First-principles data

Crystal & Space group & Case & Theory & Remark & Result \\
\hline
Pt$_{3}$Ag$_{5}$ & #166 & neutral vacant Pt site (Va$_\text{Pt}$), 32-atom host supercell & PBEsol & - & density of states N(E) averaged over approximately E$_{F}$ ± 0.4 eV 0.451 states/eV per atom \\
BeCdZnTe$_{3}$ & #156 & neutral Te antisite on the Cd site (Te$_\text{Cd}$), 24-atom supercell, referenced to the pure elements & vdW-DF3-opt2 & doubtful: it includes the strain energy of another functional's geometry & formation enthalpy 2.2 eV \\
LuAgTe$_{2}$(100) surface & #113 & thickness t = 13.7 Å & PBEsol & - & γ$_{surf}$ 0.5 J/m² \\
In$_{2}$Al$_{3}$P$_{2}$As$_{3}$(100) surface & #5 & thickness t = 13.6 Å & vdW-DF & - & electron affinity 3.2 eV \\
CdZn$_{2}$STe$_{2}$(100) surface & #119 & thickness t = 8.4 Å & HISS & - & electron affinity 3.5 eV \\
ordered GeS$_{0.5}$Se$_{0.5}$ & #8 & neutral S antisite on the Se site (S$_\text{Se}$) (site 2 of 4), 48-atom supercell, referenced to the pure elements & r2SCAN & doubtful: it relaxed to a cell whose proportions differ from the given one's by over 8% & formation enthalpy -0.1 eV \\
CsVSe$_{2}$(001) surface & #15 & thickness t = 10.6 Å & PBEsol & - & valence band maximum below the vacuum level 3.9 eV \\
Pb$_{2}$Sn$_{4}$SSe$_{5}$ & #1 & - & LDA & - & theoretical ε(lowest unoccupied) − ε(highest occupied) 0.026 eV \\
HgAlSCl & P3m1 & - & HSE06 & - & theoretical minimum direct energy gap 2.557 eV \\
SrAg$_{2}$Te$_{2}$ & #139 & As substitutional on Te (As$_\text{Te}$), substitution level 1/18 & PBEsol & - & substitution energy E$_{sub}$ 0.9 eV \\
Ba2Ge2As3P & C2 & - & r2SCAN & - & mean P–neighbor distance (2 nearest neighbors) 2.332 Å; mean As–neighbor distance (2 nearest neighbors) 2.439 Å \\
Mg$_{4}$Au$_{2}$In(10-11) surface & #166 & thickness t = 11.9 Å & rev-vdW-DF2 & - & theoretical band gap E$_{g}$ 0.0 eV \\
KAuTe$_{2}$(100) surface & #127 & thickness t = 16.1 Å & HSE06 & - & γ$_{surf}$ 0.1 J/m² \\
Zr$_{4}$CuSe$_{4}$S$_{4}$(001) surface & #216 & thickness t = 15.6 Å & TM & doubtful: it includes the strain energy of another functional's geometry & γ$_{surf}$ 0.5 J/m² \\
V$_{7}$Co(100) surface & #139 & thickness t = 10.3 Å & HSE12s & - & workfunction 4.8 eV \\
Ni$_{3}$AgCu$_{2}$Sn$_{2}$ & #115 & - & r2SCAN+SOC & - & density of states N(E) averaged over approximately E$_{F}$ ± 0.4 eV 0.499 states/eV per atom \\